PdAu5InSb [Amm2, orthorhombic] by HSE → volume per atom 18.4 Å3/atom
CuNiAl12 [R-3, rhombohedral] by r²SCAN → volume per atom 15.0 Å3/atom